Relaxed structures from a DFT study of interstitial H in amorphous In-Ga-Sn-Zn oxide (In:Ga:Sn:Zn = 2:1:1:2)

They can include metastable forms and reference structures, such as a clean host or a free molecule. Learned potentials proposed many of the starting structures, and made any amorphous part.

A periodic cell (Ga10HIn20O85Sn10Zn20, charge +1), relaxed in r2SCAN:
146
Lattice="12.1908 0 0 0 12.1908 0 0 0 12.1908" pbc="T T T"
O 6.938 10.128 0.02
O 12.032 0.732 0.424
O 8.471 7.511 0.37
Sn 3.818 1.474 0.531
O 2.192 2.6 0.546
O 5.552 0.472 0.654
O 8.378 2.092 0.695
Zn 3.344 7.173 0.694
O 5.317 7.275 0.979
O 9.851 11.148 1.017
O 3.381 5.277 1.101
Zn 5.466 5.245 1.167
O 11.195 6.152 1.222
In 0.344 2.748 1.395
In 12.042 8.253 1.438
In 8.546 9.485 1.425
Zn 5.768 10.953 1.498
O 2.042 8.25 1.596
Sn 2.443 10.284 1.722
O 2.906 0.084 1.811
O 8.244 4.453 1.82
O 0.407 10.347 1.818
In 8.81 6.493 2.102
O 4.422 9.781 2.297
In 11.278 11.913 2.332
O 10.191 8.609 2.439
O 10.786 3.484 2.598
O 7.352 10.678 2.646
Sn 8.706 2.628 2.66
O 1.24 4.346 2.681
O 3.76 2.575 2.806
In 5.371 7.831 2.931
O 0.417 1.385 3.047
Sn 3.237 4.718 3.082
O 5.32 4.993 3.075
Sn 11.714 5.316 3.073
O 7.483 7.799 3.163
O 9.795 1.042 3.26
Zn 2.26 1.169 3.315
O 6.92 1.653 3.263
O 0.234 7.187 3.486
O 3.468 6.825 3.586
Zn 1.958 8.001 3.668
O 9.973 6.17 3.797
Ga 7.221 12.039 3.769
O 2.27 10.015 3.889
O 5.35 11.93 4.107
Sn 4.942 1.679 4.187
In 11.244 2.244 4.428
Zn 6.624 4.471 4.388
Zn 4.307 10.245 4.357
O 11.541 11.399 4.404
In 10.626 8.187 4.475
O 8.53 3.414 4.595
O 11.625 4.388 5.014
O 5.277 8.326 4.964
Ga 0.864 10.52 5.005
O 3.106 1.106 5.062
O 2.828 4.787 5.086
Zn 7.26 7.875 5.162
O 5.63 3.063 5.371
O 7.579 5.838 5.359
O 8.002 12.156 5.396
O 0.071 8.973 5.529
In 9.608 5.114 5.574
O 9.322 9.448 5.596
In 3.988 6.687 5.694
In 9.91 11.497 5.663
O 10.098 1.599 6.104
In 7.878 1.957 6.123
O 0.447 2.088 6.098
In 1.228 4.119 6.227
O 3.998 10.529 6.239
O 10.56 7.021 6.475
O 2.467 7.984 6.455
O 1.287 11.332 6.601
Sn 2.078 1.038 6.835
O 5.988 0.919 6.949
O 4.987 5.414 6.897
Zn 4.513 3.558 6.953
In 0.46 7.601 7.036
O 7.365 7.809 7.159
O 2.668 2.964 7.346
Ga 4.905 11.748 7.258
In 7.01 5.614 7.369
In 9.319 8.539 7.52
Ga 11.3 1.54 7.555
O 7.186 3.318 7.601
O 9.274 4.869 7.625
O 0.539 5.554 7.603
Sn 3.378 9.319 7.705
O 10.569 11.79 7.767
O 3.494 0.455 8.146
O 4.586 7.804 8.23
O 8.32 1.265 8.317
Zn 10.753 5.737 8.389
Zn 6.326 8.861 8.447
O 11.617 8.913 8.445
O 0.711 0.988 8.479
In 0.279 10.999 8.513
Ga 6.403 1.715 8.615
O 8.286 10.139 8.591
O 4.973 10.409 8.638
O 10.851 2.783 8.848
Ga 8.951 11.839 8.802
O 4.907 2.911 8.936
In 8.837 3.379 9.075
O 2.104 9.984 9.108
O 9.491 7.293 9.298
Zn 3.041 2.298 9.355
O 6.872 5.393 9.384
O 2.03 7.315 9.426
Zn 1.333 5.515 9.464
Ga 3.858 6.989 9.698
O 6.088 0.395 9.912
Zn 4.288 11.829 9.949
Zn 0.094 2.88 10.111
O 1.814 3.744 10.057
O 11.679 6.063 10.136
Sn 11.131 8.059 10.23
O 6.767 8.219 10.24
Sn 5.654 4.116 10.386
O 4.071 5.367 10.432
O 7.331 2.783 10.52
O 11.993 11.299 10.521
Zn 8.014 9.74 10.559
In 7.981 6.559 10.745
O 8.99 11.987 10.669
Ga 2.063 8.98 10.757
O 3.044 0.799 10.884
O 9.22 4.72 10.972
O 9.909 9.378 11.102
O 3.77 8.194 11.166
Zn 1.348 12.062 11.45
O 0.405 8.424 11.52
Ga 10.465 11.126 11.499
In 7.259 0.783 11.599
Zn 2.874 4.155 11.741
O 11.597 3.298 11.835
Zn 11.003 5.105 11.78
Zn 5.704 8.598 11.816
O 4.688 3.105 11.874
O 6.676 5.019 11.939
O 2.442 10.461 11.882
H 11.42 1.24 12.054
Ga 8.116 3.804 12.178

A periodic cell (Ga10HIn20O85Sn10Zn20, charge +1), relaxed in HSE06:
146
Lattice="12.1908 0 0 0 12.1908 0 0 0 12.1908" pbc="T T T"
O 6.947 10.082 0.042
O 12.045 0.741 0.433
O 8.473 7.5 0.379
Sn 3.813 1.436 0.478
O 5.551 0.462 0.618
O 2.217 2.584 0.578
O 8.355 2.108 0.701
Zn 3.338 7.165 0.721
O 5.31 7.264 1.011
O 9.88 11.132 1.012
O 3.38 5.264 1.114
Zn 5.462 5.248 1.184
O 11.204 6.163 1.225
In 0.363 2.758 1.408
In 12.033 8.259 1.438
In 8.555 9.496 1.43
Zn 5.782 10.95 1.488
O 2.031 8.261 1.595
Sn 2.439 10.284 1.722
O 2.925 0.079 1.797
O 8.258 4.459 1.83
O 0.411 10.348 1.827
In 8.793 6.504 2.119
O 4.417 9.788 2.298
In 11.287 11.922 2.327
O 10.181 8.608 2.443
O 10.794 3.496 2.599
O 7.368 10.703 2.638
Sn 8.703 2.634 2.662
O 1.236 4.361 2.683
O 3.751 2.601 2.865
In 5.351 7.843 2.943
O 0.421 1.394 3.051
Sn 3.231 4.717 3.091
O 5.302 4.991 3.094
Sn 11.704 5.32 3.063
O 9.812 1.068 3.236
O 7.456 7.779 3.179
Zn 2.274 1.187 3.292
O 6.916 1.667 3.267
O 0.217 7.184 3.462
O 3.449 6.825 3.584
Zn 1.937 8.006 3.655
O 9.969 6.177 3.801
Ga 7.219 12.056 3.766
O 2.266 10.028 3.878
O 5.355 11.945 4.117
Sn 4.934 1.681 4.202
In 11.246 2.256 4.42
Zn 6.604 4.457 4.406
Zn 4.282 10.271 4.354
O 11.532 11.387 4.39
In 10.631 8.189 4.471
O 8.541 3.399 4.598
O 11.618 4.398 5.007
O 5.254 8.299 4.968
Ga 0.858 10.524 4.994
O 3.104 1.085 5.062
O 2.804 4.809 5.087
Zn 7.215 7.82 5.17
O 5.619 3.049 5.384
O 7.582 5.807 5.378
O 8.034 12.171 5.371
O 0.119 8.937 5.475
In 9.607 5.109 5.567
O 9.385 9.464 5.622
In 3.96 6.682 5.684
In 9.927 11.504 5.67
O 10.118 1.59 6.097
In 7.905 1.947 6.124
O 0.447 2.111 6.092
In 1.215 4.13 6.223
O 3.987 10.504 6.248
O 10.559 7.03 6.48
O 2.474 7.964 6.511
O 1.26 11.347 6.585
Sn 2.066 1.045 6.817
O 6.006 0.89 6.938
O 4.997 5.431 6.87
Zn 4.499 3.58 6.952
In 0.452 7.611 7.019
O 7.366 7.795 7.159
Ga 4.891 11.745 7.236
O 2.656 2.968 7.329
In 7.008 5.601 7.378
In 9.304 8.538 7.515
Ga 11.302 1.537 7.557
O 7.204 3.304 7.591
O 9.286 4.854 7.614
O 0.545 5.574 7.591
Sn 3.39 9.309 7.726
O 10.567 11.788 7.771
O 3.49 0.466 8.113
O 8.323 1.258 8.314
O 4.584 7.812 8.279
Zn 10.742 5.77 8.37
O 11.646 8.912 8.442
O 0.713 0.982 8.451
Zn 6.329 8.848 8.46
In 0.288 11.005 8.508
Ga 6.402 1.714 8.584
O 8.289 10.132 8.595
O 4.974 10.417 8.622
Ga 8.949 11.833 8.804
O 10.84 2.759 8.863
O 4.92 2.924 8.921
In 8.837 3.376 9.065
O 2.106 9.972 9.106
Zn 3.039 2.322 9.327
O 9.5 7.309 9.291
O 6.896 5.375 9.389
Zn 1.315 5.525 9.461
O 2.042 7.309 9.49
Ga 3.863 6.989 9.739
O 6.083 0.423 9.903
Zn 4.291 11.847 9.914
Zn 0.081 2.897 10.125
O 1.809 3.751 10.061
O 11.666 6.08 10.131
Sn 11.14 8.07 10.215
O 6.782 8.197 10.248
Sn 5.666 4.107 10.384
O 4.096 5.356 10.432
O 7.347 2.794 10.514
O 11.972 11.321 10.501
Zn 8.016 9.728 10.567
In 8 6.553 10.745
O 8.963 11.976 10.673
Ga 2.062 8.965 10.765
O 3.027 0.787 10.864
O 9.22 4.726 10.982
O 9.917 9.375 11.085
O 3.776 8.193 11.198
O 0.386 8.436 11.522
Ga 10.452 11.122 11.485
Zn 1.332 12.04 11.452
In 7.251 0.825 11.576
Zn 2.891 4.135 11.748
O 4.681 3.066 11.833
Zn 11.005 5.116 11.787
Zn 5.722 8.56 11.833
O 11.619 3.313 11.859
O 6.665 5 11.946
O 2.424 10.45 11.891
H 11.433 1.253 12.075
Ga 8.118 3.818 12.188

A periodic cell (Ga10HIn20O85Sn10Zn20, charge +1), relaxed in r2SCAN:
146
Lattice="12.1908 0 0 0 12.1908 0 0 0 12.1908" pbc="T T T"
O 6.948 10.072 0.074
O 11.841 0.472 0.393
O 8.537 7.463 0.351
Sn 3.777 1.437 0.504
O 5.532 0.463 0.619
O 2.099 2.503 0.559
Zn 3.327 7.141 0.647
O 8.346 2.062 0.708
O 5.301 7.259 0.942
O 3.354 5.247 1.088
O 9.694 11.196 1.146
In 0.145 2.525 1.225
Zn 5.432 5.221 1.155
O 11.163 6.13 1.221
In 12.055 8.204 1.434
H 9.094 11.926 1.364
In 8.441 9.333 1.531
Zn 5.772 10.962 1.491
O 2.07 8.225 1.597
Sn 2.464 10.255 1.733
O 2.918 0.061 1.834
O 8.227 4.426 1.81
O 0.416 10.256 1.862
In 8.868 6.426 2.078
O 4.451 9.765 2.302
In 11.394 11.863 2.381
O 10.217 8.635 2.451
O 10.759 3.442 2.561
O 7.387 10.772 2.618
Sn 8.697 2.619 2.673
O 1.233 4.272 2.669
O 3.778 2.591 2.784
In 5.361 7.769 2.905
O 0.41 1.379 3.014
Sn 11.738 5.258 3.045
Sn 3.201 4.709 3.074
O 5.309 5.038 3.073
O 7.512 7.824 3.08
O 9.789 0.999 3.221
Zn 2.261 1.253 3.262
O 6.921 1.659 3.3
O 0.242 7.148 3.461
O 3.453 6.815 3.584
Zn 1.948 7.99 3.675
O 9.998 6.148 3.795
Ga 7.198 12.046 3.823
O 2.291 9.993 3.894
O 5.336 11.942 4.127
Sn 4.931 1.695 4.194
Zn 4.328 10.225 4.339
In 11.246 2.236 4.398
Zn 6.616 4.498 4.391
O 11.577 11.379 4.441
In 10.675 8.158 4.485
O 8.53 3.428 4.601
O 5.318 8.298 4.925
O 3.089 1.141 5.033
O 11.609 4.362 4.998
Ga 0.899 10.484 5.029
O 2.824 4.779 5.088
Zn 7.289 7.899 5.146
O 7.589 5.872 5.345
O 5.606 3.103 5.357
O 7.999 12.138 5.435
In 9.619 5.13 5.593
O 0.126 8.924 5.55
O 9.343 9.436 5.579
In 3.998 6.676 5.67
In 9.915 11.491 5.664
O 10.097 1.59 6.065
In 7.892 1.961 6.122
O 0.447 2.077 6.066
In 1.211 4.121 6.218
O 4.042 10.515 6.22
O 2.514 7.991 6.443
O 10.575 7.029 6.508
O 1.325 11.336 6.599
Sn 2.089 1.057 6.815
O 5.978 0.955 6.91
Zn 4.493 3.583 6.939
O 4.998 5.429 6.892
In 0.53 7.601 7.125
O 7.392 7.847 7.163
Ga 4.927 11.757 7.23
O 2.658 2.977 7.341
In 7.014 5.656 7.371
Ga 11.302 1.54 7.518
In 9.348 8.573 7.532
O 7.2 3.331 7.594
O 0.515 5.532 7.599
O 9.243 4.936 7.656
Sn 3.437 9.311 7.697
O 10.585 11.813 7.76
O 3.508 0.458 8.111
O 8.314 1.263 8.323
O 4.638 7.81 8.253
Zn 10.723 5.827 8.407
O 0.718 1.024 8.463
Zn 6.378 8.891 8.486
O 11.619 8.944 8.45
In 0.321 11.014 8.481
Ga 6.393 1.741 8.582
O 5.011 10.427 8.618
O 8.358 10.158 8.675
O 10.837 2.787 8.792
O 4.896 2.928 8.917
Ga 8.996 11.867 8.854
In 8.841 3.386 9.068
O 2.155 9.98 9.09
Zn 3.028 2.31 9.349
O 2.005 7.292 9.307
O 6.814 5.425 9.385
O 9.476 7.419 9.377
Zn 1.286 5.496 9.47
Ga 3.816 6.965 9.65
O 6.06 0.415 9.87
Zn 4.26 11.832 9.91
Zn 0.08 2.79 10.069
O 1.786 3.728 10.063
O 11.654 6.16 10.123
Sn 11.121 8.197 10.287
O 6.822 8.265 10.268
Sn 5.608 4.129 10.385
O 4.023 5.368 10.439
O 7.308 2.801 10.515
O 12.078 11.21 10.462
In 7.963 6.551 10.737
Zn 8.144 9.723 10.664
O 9.046 12.094 10.726
Ga 2.075 9.03 10.755
O 3.015 0.784 10.857
O 9.197 4.716 10.954
O 3.739 8.173 11.125
O 10.033 9.563 11.292
In 7.207 0.831 11.544
O 0.471 8.38 11.529
Zn 1.308 12.069 11.505
Ga 10.616 11.445 11.579
O 11.584 3.36 11.741
Zn 11.002 5.154 11.724
Zn 2.781 4.099 11.774
Zn 5.675 8.597 11.783
O 4.617 3.087 11.851
O 6.653 4.992 11.942
O 2.466 10.476 11.904
Ga 8.104 3.784 12.166

A periodic cell (Ga10HIn20O85Sn10Zn20, charge +1), relaxed in HSE06:
146
Lattice="12.1908 0 0 0 12.1908 0 0 0 12.1908" pbc="T T T"
O 6.957 10.028 0.103
O 11.831 0.464 0.391
Sn 3.766 1.397 0.443
O 8.524 7.449 0.361
O 5.526 0.454 0.583
O 2.113 2.48 0.582
O 8.325 2.079 0.712
Zn 3.331 7.137 0.681
O 5.303 7.246 0.984
O 3.358 5.236 1.103
In 0.152 2.52 1.23
Zn 5.435 5.224 1.18
O 11.151 6.137 1.233
O 9.701 11.174 1.151
In 12.042 8.21 1.433
H 9.085 11.883 1.371
Zn 5.779 10.962 1.482
O 2.056 8.233 1.596
In 8.422 9.322 1.563
Sn 2.452 10.252 1.722
O 2.929 0.053 1.807
O 8.244 4.433 1.818
O 0.411 10.258 1.869
In 8.871 6.431 2.086
O 4.441 9.773 2.302
In 11.391 11.87 2.373
O 10.203 8.626 2.451
O 10.767 3.45 2.569
O 7.395 10.806 2.611
Sn 8.694 2.626 2.675
O 1.232 4.293 2.676
O 3.768 2.624 2.835
In 5.342 7.781 2.924
O 0.407 1.381 3.009
Sn 11.73 5.259 3.041
Sn 3.194 4.715 3.086
O 5.291 5.044 3.101
O 7.5 7.821 3.089
O 9.798 1.024 3.202
Zn 2.27 1.271 3.225
O 6.911 1.681 3.296
O 0.221 7.143 3.433
O 3.429 6.82 3.587
Zn 1.922 7.997 3.661
O 9.993 6.151 3.802
Ga 7.195 12.074 3.816
O 2.283 10.013 3.876
O 5.34 11.964 4.138
Sn 4.918 1.705 4.202
Zn 4.293 10.266 4.326
In 11.25 2.246 4.391
Zn 6.594 4.484 4.416
O 11.565 11.379 4.427
In 10.668 8.16 4.473
O 8.54 3.412 4.605
O 5.3 8.261 4.934
O 3.083 1.123 5.022
O 11.605 4.373 4.997
Ga 0.89 10.496 5.008
O 2.801 4.802 5.092
Zn 7.248 7.844 5.154
O 5.597 3.083 5.374
O 7.594 5.844 5.365
O 8.031 12.158 5.406
O 0.171 8.893 5.471
In 9.617 5.119 5.587
O 9.407 9.456 5.607
In 3.968 6.669 5.666
In 9.931 11.503 5.673
O 10.119 1.587 6.062
In 7.918 1.951 6.128
O 0.452 2.103 6.056
In 1.202 4.134 6.221
O 4.039 10.483 6.222
O 10.574 7.042 6.507
O 2.514 7.964 6.511
O 1.304 11.346 6.576
Sn 2.081 1.062 6.791
O 6.007 0.922 6.909
Zn 4.488 3.601 6.947
O 5.013 5.443 6.863
In 0.499 7.614 7.075
O 7.396 7.835 7.164
Ga 4.919 11.75 7.2
O 2.65 2.979 7.326
In 7.015 5.645 7.381
Ga 11.31 1.538 7.521
In 9.334 8.577 7.527
O 7.22 3.317 7.587
O 9.258 4.924 7.647
O 0.539 5.567 7.593
Sn 3.448 9.3 7.715
O 10.587 11.813 7.761
O 3.509 0.463 8.068
O 8.324 1.258 8.327
O 4.638 7.816 8.298
O 0.728 1.014 8.426
Zn 10.716 5.855 8.398
O 11.652 8.94 8.44
Zn 6.382 8.883 8.499
In 0.338 11.02 8.472
Ga 6.397 1.733 8.563
O 5.016 10.431 8.595
O 8.367 10.154 8.68
O 10.832 2.769 8.804
O 4.91 2.934 8.906
Ga 9.003 11.862 8.86
In 8.842 3.383 9.059
O 2.164 9.974 9.088
Zn 3.021 2.337 9.321
O 6.836 5.408 9.391
O 2.039 7.311 9.428
O 9.489 7.431 9.366
Zn 1.281 5.53 9.479
Ga 3.85 6.973 9.708
O 6.058 0.435 9.869
Zn 4.261 11.848 9.868
Zn 0.064 2.837 10.085
O 1.783 3.747 10.066
O 11.644 6.177 10.122
O 6.838 8.245 10.276
Sn 11.132 8.211 10.267
Sn 5.621 4.115 10.385
O 4.054 5.356 10.44
O 12.046 11.236 10.431
O 7.32 2.809 10.506
In 7.982 6.546 10.735
Ga 2.08 8.983 10.749
Zn 8.15 9.71 10.678
O 9.025 12.085 10.735
O 2.992 0.768 10.828
O 9.195 4.719 10.959
O 3.772 8.18 11.172
O 10.043 9.562 11.267
In 7.204 0.863 11.531
O 0.445 8.393 11.536
Zn 1.288 12.028 11.494
Ga 10.604 11.441 11.576
Zn 10.997 5.171 11.732
O 4.603 3.045 11.809
O 11.603 3.384 11.771
Zn 2.796 4.08 11.787
Zn 5.7 8.565 11.808
O 2.438 10.448 11.902
O 6.638 4.966 11.951
Ga 8.105 3.796 12.174

A periodic cell (Ga10HIn20O85Sn10Zn20, charge +1), relaxed in r2SCAN:
146
Lattice="12.1908 0 0 0 12.1908 0 0 0 12.1908" pbc="T T T"
O 11.924 0.58 0.336
Sn 3.758 1.434 0.435
O 8.197 7.605 0.408
O 2.109 2.536 0.534
Zn 3.296 7.21 0.609
O 5.519 0.508 0.659
O 8.345 2.158 0.662
O 3.366 5.322 1.081
O 5.229 7.391 1.058
O 9.784 11.314 1.069
In 0.16 2.567 1.225
Zn 5.463 5.361 1.236
O 11.102 6.221 1.21
In 8.639 9.623 1.353
In 12.034 8.24 1.459
Zn 5.75 11 1.523
O 2.058 8.276 1.649
Sn 2.391 10.309 1.739
O 2.909 0.105 1.848
O 8.219 4.541 1.794
O 0.353 10.297 1.853
In 8.767 6.6 2.126
In 11.291 11.931 2.336
O 10.124 8.581 2.45
O 4.373 9.91 2.382
O 10.742 3.477 2.525
Sn 8.718 2.71 2.617
O 1.202 4.348 2.604
O 7.342 10.652 2.665
O 3.646 2.659 2.837
O 0.36 1.401 3.013
Sn 3.171 4.777 3.047
Sn 11.686 5.291 3.016
In 5.297 8.06 3.014
O 6.934 1.738 3.138
O 5.269 4.901 3.088
O 9.726 1.059 3.25
Zn 2.206 1.3 3.253
O 7.359 7.741 3.26
O 0.23 7.18 3.468
O 3.535 6.892 3.652
Zn 1.963 8.006 3.723
Ga 7.3 12.131 3.656
O 9.96 6.154 3.803
O 2.177 10.089 3.903
Sn 5 1.813 4.025
O 5.403 12.082 3.967
Zn 3.86 11.014 4.317
In 11.184 2.233 4.399
Zn 6.633 4.534 4.389
O 11.497 11.411 4.448
In 10.632 8.132 4.507
O 8.525 3.435 4.586
O 3.138 0.866 4.955
O 11.594 4.333 4.958
Ga 0.762 10.467 5.047
O 2.732 4.832 5.05
Zn 7.425 7.846 5.22
O 5.386 8.171 5.175
O 7.949 0.005 5.347
O 5.691 3.037 5.363
O 7.612 5.828 5.413
In 9.634 5.096 5.612
O 0.03 8.912 5.609
H 5.126 9.049 5.552
O 9.265 9.405 5.575
In 9.824 11.483 5.654
In 3.898 6.585 5.774
O 0.468 1.996 6.009
O 10.072 1.62 6.097
In 7.848 1.988 6.135
O 4.332 10.377 6.124
In 1.19 4.043 6.187
O 2.476 8.073 6.302
O 10.532 7.005 6.53
O 1.462 11.164 6.607
Sn 2.119 0.962 6.764
O 4.985 5.337 6.895
O 6.037 0.94 7.011
Zn 4.592 3.462 6.986
O 2.701 2.883 7.25
In 0.548 7.538 7.159
O 7.389 7.807 7.237
Ga 5.041 11.698 7.237
In 7.006 5.599 7.4
Ga 11.326 1.508 7.499
O 0.398 5.413 7.526
O 7.159 3.338 7.638
In 9.342 8.578 7.554
Sn 3.355 9.37 7.634
O 9.241 4.872 7.679
O 10.605 11.794 7.705
O 3.539 0.325 8.033
O 4.503 7.796 8.18
O 8.342 1.289 8.326
O 0.753 0.926 8.38
Zn 10.678 5.838 8.409
O 11.575 8.93 8.442
Zn 6.253 8.763 8.508
In 0.296 10.971 8.475
O 8.39 10.206 8.614
O 4.974 10.373 8.616
Ga 6.43 1.728 8.696
O 10.85 2.69 8.834
Ga 9.047 11.899 8.833
O 4.869 2.873 8.947
O 1.889 7.138 8.969
In 8.859 3.344 9.092
O 2.1 9.927 9.094
Zn 2.988 2.297 9.313
Zn 1.218 5.383 9.373
O 6.709 5.506 9.404
O 9.461 7.402 9.382
Ga 3.644 6.945 9.575
O 6.111 0.363 9.941
Zn 4.303 11.829 9.893
O 1.746 3.667 10.038
Zn 0.014 2.822 10.147
O 11.644 6.16 10.111
Sn 11.118 8.192 10.284
O 6.812 8.321 10.289
Sn 5.558 4.152 10.381
O 3.926 5.345 10.369
O 7.264 2.816 10.483
Zn 8.138 9.811 10.55
O 12.07 11.152 10.478
In 7.949 6.581 10.711
O 9.102 12.114 10.681
O 3.013 0.786 10.789
Ga 2.023 9.157 10.827
O 9.151 4.768 10.949
O 3.498 8.076 11.055
O 9.979 9.499 11.298
O 0.466 8.381 11.532
Zn 1.283 12.145 11.463
In 7.285 0.738 11.635
Ga 10.628 11.466 11.618
Zn 10.954 5.226 11.737
O 4.586 3.1 11.833
O 11.563 3.458 11.788
Zn 2.791 4.141 11.76
O 6.579 5.05 11.944
O 2.466 10.569 11.928
Zn 6.119 8.521 12.053
Ga 8.038 3.857 12.163
O 7.029 10.31 12.189

A periodic cell (Ga10HIn20O85Sn10Zn20, charge +1), relaxed in HSE06:
146
Lattice="12.1908 0 0 0 12.1908 0 0 0 12.1908" pbc="T T T"
O 7.037 10.232 0.039
O 11.914 0.585 0.341
Sn 3.759 1.407 0.404
O 8.214 7.574 0.408
O 5.524 0.5 0.619
O 2.126 2.514 0.563
Zn 3.288 7.2 0.628
O 8.327 2.183 0.675
O 3.353 5.306 1.093
O 5.22 7.366 1.081
O 9.816 11.277 1.076
In 0.166 2.564 1.228
Zn 5.446 5.348 1.245
O 11.118 6.231 1.211
In 8.637 9.63 1.39
In 12.024 8.249 1.457
Zn 5.765 10.99 1.495
O 2.047 8.285 1.646
Sn 2.395 10.306 1.74
O 2.926 0.097 1.834
O 8.227 4.549 1.814
O 0.364 10.299 1.855
In 8.756 6.608 2.144
In 11.3 11.934 2.331
O 4.373 9.908 2.366
O 10.745 3.489 2.52
O 10.115 8.574 2.459
Sn 8.716 2.716 2.626
O 1.198 4.36 2.621
O 7.342 10.679 2.668
O 3.643 2.673 2.881
O 0.359 1.404 3.012
Sn 11.677 5.296 3.004
In 5.273 8.068 3.013
Sn 3.162 4.772 3.054
O 5.247 4.9 3.105
O 9.746 1.088 3.232
Zn 2.213 1.302 3.229
O 6.926 1.747 3.151
O 7.332 7.739 3.261
O 0.215 7.175 3.444
O 3.517 6.896 3.651
Zn 1.94 8.009 3.705
Ga 7.278 12.141 3.67
O 9.959 6.162 3.805
O 2.176 10.099 3.895
Sn 4.991 1.816 4.039
O 5.393 12.096 3.996
Zn 3.842 11.029 4.339
In 11.187 2.247 4.39
Zn 6.612 4.518 4.404
O 11.483 11.383 4.428
In 10.646 8.131 4.514
O 8.53 3.426 4.591
O 11.58 4.34 4.949
O 3.123 0.865 4.957
O 2.715 4.849 5.05
Ga 0.757 10.466 5.038
Zn 7.382 7.808 5.22
O 5.358 8.175 5.168
O 7.981 0.02 5.332
O 5.673 3.026 5.373
O 7.607 5.808 5.421
H 5.093 9.045 5.548
In 9.629 5.1 5.603
O 0.092 8.868 5.566
O 9.326 9.427 5.596
In 9.843 11.494 5.661
In 3.883 6.581 5.753
O 0.464 2.026 6.007
O 10.088 1.611 6.088
In 7.872 1.979 6.134
O 4.306 10.362 6.143
In 1.176 4.056 6.174
O 2.507 8.062 6.357
O 10.526 7.017 6.528
O 1.403 11.209 6.589
Sn 2.1 0.978 6.752
O 4.994 5.359 6.868
O 6.055 0.908 6.999
Zn 4.571 3.489 6.981
O 2.687 2.893 7.234
In 0.568 7.552 7.168
O 7.391 7.803 7.227
Ga 5.018 11.7 7.226
In 7.004 5.593 7.403
Ga 11.319 1.512 7.503
O 0.408 5.437 7.504
In 9.332 8.582 7.545
O 7.175 3.323 7.621
O 9.246 4.865 7.667
Sn 3.389 9.341 7.674
O 10.597 11.799 7.716
O 3.527 0.342 8.009
O 4.528 7.798 8.242
O 8.345 1.285 8.329
O 0.747 0.939 8.366
Zn 10.675 5.863 8.38
O 11.601 8.934 8.434
Zn 6.276 8.764 8.529
In 0.303 10.986 8.472
O 8.39 10.198 8.625
O 4.977 10.385 8.613
Ga 6.429 1.728 8.659
O 10.836 2.687 8.84
Ga 9.04 11.893 8.843
O 4.883 2.887 8.934
O 1.904 7.13 8.974
In 8.853 3.346 9.079
O 2.104 9.921 9.087
Zn 2.991 2.316 9.295
Zn 1.203 5.386 9.363
O 6.753 5.465 9.405
O 9.475 7.412 9.364
Ga 3.642 6.934 9.605
O 6.107 0.393 9.93
Zn 4.306 11.848 9.874
O 1.744 3.672 10.036
Zn 0.007 2.828 10.149
O 11.636 6.177 10.1
Sn 11.126 8.202 10.262
O 6.839 8.288 10.296
Sn 5.572 4.142 10.384
O 3.954 5.332 10.372
O 7.281 2.825 10.48
O 12.053 11.181 10.46
Zn 8.142 9.802 10.572
In 7.983 6.569 10.694
O 9.073 12.104 10.695
O 3.005 0.78 10.782
Ga 2.016 9.153 10.83
O 9.16 4.771 10.964
O 3.468 8.058 11.074
O 9.994 9.496 11.272
O 0.448 8.397 11.525
Zn 1.269 12.128 11.475
In 7.275 0.819 11.601
Ga 10.616 11.457 11.613
Zn 10.97 5.236 11.738
O 4.583 3.07 11.806
O 11.605 3.477 11.801
Zn 2.798 4.117 11.767
O 2.451 10.561 11.934
O 6.569 5.028 11.952
Zn 6.183 8.443 12.085
Ga 8.048 3.884 12.183
